Li2SrS2 [P-3m1, #164] by DFT-LDA -> theoretical direct gap E_g,dir 3.605 eV
CsLuO2 [P63/mmc, #194] by TASK -> theoretical direct gap E_g,dir 4.391 eV
CsSbSTe [R3m, #160] by GAM -> theoretical direct gap E_g,dir 1.389 eV
Na3Ag3Sb2 [R-3m, #166] by GGA-PBEsol (remark: doubtful: the gap is so narrow that the bands may be crossed or inverted) -> theoretical direct gap E_g,dir 0.461 eV
Li2InAlSeS3 [P1, #1] by HSE -> theoretical direct gap E_g,dir 3.769 eV
LaYTa2O8 [P2], +2.4% biaxial strain in the (001) plane, other dimensions held by DD-RSH-CAM -> theoretical direct gap E_g,dir 7.070 eV
LiSr2AsO [P4/mmm] by r²SCAN -> theoretical direct gap E_g,dir 0.307 eV
LuYO3 [P21/m, #11] by HSE -> theoretical direct gap E_g,dir 3.733 eV
KAgSe [P4/nmm, #129] by SG4 -> theoretical direct gap E_g,dir 0.407 eV
NaLiAu2F8 [C2/m, #12], +1.2% biaxial strain in the (001) plane by TASK -> theoretical direct gap E_g,dir 3.043 eV
AlB2N3 [I-4m2, #119] by PBEsol0 -> theoretical direct gap E_g,dir 5.652 eV
Ba2PdH4 [I4/mmm, #139] by SCAN -> theoretical direct gap E_g,dir 1.947 eV